First-principles data

At the transition-state theory on HSE06//r2SCAN+rVV10 with r2SCAN+rVV10's prefactor level, a single Re atom adsorbed on clean GaN(10-10) (remark: the same calculation in r2SCAN+rVV10 missed its lab check on barriers; the adatom is metastable, as it's lower once it enters or rearranges the surface; assumes that the spin changes freely along the path) shows a hopping rate per path in the second easiest direction at 25 °C of 1.2e-14 s⁻¹, a hopping rate per path in the second easiest direction at 100 °C of 4.2e-09 s⁻¹, a hopping rate per path in the second easiest direction at 250 °C of 0.0089 s⁻¹ and a hopping rate per path in the second easiest direction at 400 °C of 29 s⁻¹.

At the transition-state theory on PBEsol level, a single Ru adatom on Ta(110) with Mg in a quarter of its top layer (remark: not checked against measurements; the search for paths was incomplete; the adatom is metastable, as it's lower once it enters or rearranges the surface; a saddle lies slightly off the traced path; the added element's arrangement is assumed; the prefactor is assumed, and may be tenfold off) shows a hopping rate per path in the second easiest direction at 25 °C of 9.2e-20 s⁻¹, a hopping rate per path in the second easiest direction at 100 °C of 2.9e-13 s⁻¹, a hopping rate per path in the second easiest direction at 250 °C of 7.9e-06 s⁻¹ and a hopping rate per path in the second easiest direction at 400 °C of 0.11 s⁻¹.

At the transition-state theory on r2SCAN+rVV10 level, a single Fe atom adsorbed on clean NiAl(110) (remark: this method missed its lab check on barriers) shows a hopping rate per path in the second easiest direction at 25 °C of 280 s⁻¹, a hopping rate per path in the second easiest direction at 100 °C of 29000 s⁻¹, a hopping rate per path in the second easiest direction at 250 °C of 5.8e+06 s⁻¹ and a hopping rate per path in the second easiest direction at 400 °C of 1.1e+08 s⁻¹.

At the transition-state theory on r2SCAN+rVV10 level, a single Ag atom adsorbed on clean InP(110) (remark: this method missed its lab check on barriers) shows a hopping rate per path in the second easiest direction at 25 °C of 0.00077 s⁻¹, a hopping rate per path in the second easiest direction at 100 °C of 0.89 s⁻¹, a hopping rate per path in the second easiest direction at 250 °C of 2800 s⁻¹ and a hopping rate per path in the second easiest direction at 400 °C of 240000 s⁻¹.